Simulation summary

Compound, Symmetry, System, Method, Remark, Result
holmium gallium garnet (Ho₃Ga₅O₁₂), "Ia3̄d, No. 230", -, r2SCAN, 4f moments left out, net magnetization 0.00 μB/atom
Ba₂Lu(BO₃)₂Cl, "P2₁/m, No. 11", lanthanum incorporated on the barium sublattice (LaBa), the study of a defect in HSE06 (with r2SCAN+rVV10's lattice and size correction), -, "acceptor transition level of the defect above the valence band maximum (HSE06) 5.59 eV; HSE06 ionization energy of the deepest defect level, measured from the nearer band edge 0.79 eV; dopant donor level below the CBM (HSE06) 0.79 eV"